Computed values

DFT-PBEsol run on hexagonal CrSi₂, (0001)-oriented surface, 6.3 Å film (remark: doubtful) finished: vacuum work function = 4.34 eV; vs lab value: CrSi2 (P6222): work function 3.7 eV
DFT-r2SCAN run on orthorhombic Cu₃Al (space group #59), (100)-oriented surface, 8.3 Å film finished: vacuum work function = 4.88 eV